Calculated properties

Zn3Pt3Si2 [Pmmm, no. 47] (at 12 GPa) was studied in DFT-PBEsol, where its unit-cell parameter a equals 3.837 Å, its b lattice parameter equals 3.919 Å, its unit-cell edge length c equals 6.999 Å, its mass per unit volume equals 13.21 g cm⁻³, its mean nearest-neighbour (NN) spacing equals 2.583 Å and its smallest first-neighbour distance of silicon equals 2.575 Å.
ordered AlIn0.5Ga0.5Se3 [R3, no. 146] was studied in WC, where its calculated E_g equals 0.0 eV.
Pt7NiGe3Si5 [Pm, no. 6] was studied in MACE-MPA-0 (machine-learned potential), where its minimum optical phonon frequency ω_min at the Γ point (imaginary modes negative) equals 31.41 cm⁻¹.
akimotoite (MgSiO3) [R-3] (+2% uniaxial strain along [0001], other dimensions held) was studied in DFT-PBEsol, where its minimum optical phonon frequency ω_min at the Γ point (imaginary modes negative) equals 262.6 cm⁻¹.
Within HSE06@PBE, ZrSiO4 [Cmmm, no. 65] is found to have a calculated direct gap E_g,dir of 3.427 eV.
Al3PAsSb [Cm, no. 8] was studied in PET-MAD-S 1.6+D3(BJ) (machine-learned potential), where its E_form equals -0.5 eV/atom.
Within DFT-PBEsol, ordered Sc0.8Al0.2N [R-3m, no. 166] is found to have a c44 of 151.7 GPa, a ν_VRH of 0.209, a longitudinal wave speed c_L in a polycrystal of 9.968 km s⁻¹, a polycrystalline transverse sound velocity of 6.046 km s⁻¹ and a Debye temperature (elastic) of 906.2 K.
Within DFT (LDA), ordered W0.5Mo0.5O3 [Pmm2, no. 25] (-4.5% biaxial strain in the (001) plane) is found to have an atomic volume of 13 Å³ per atom.
Within DFT-PBE, MgFeO3 [R-3, no. 148] (+2% biaxial strain in the (0001) plane) is found to have a degree of spin polarisation around E_F of -100 %, a highest spin moment of any atom of 1.625 μB, an elastic strain energy of 8.338 meV atom⁻¹ and a ⟨σ_∥⟩ (tension positive) of 6.725 GPa.
Within DFT-PBEsol, In2Ga3AlP6 [Cm] (at 3 GPa) is found to have a calculated E_g of 0.0 eV.
Within HSEsol, a sheet of PtTe2 is found to have an IP of 5.2 eV.
Within DFT (LDA), Bi2FeAlO6 [R3] (remark: doubtful: it includes the strain energy of another functional's geometry) is found to have an E_form of -1.8 eV/atom.